Calculated properties

[DFT-LDA] TiSnS3Te (space group P3m1, no. 156): lowest ω_opt(Γ) (< 0 if imaginary) = 28.22 cm^-1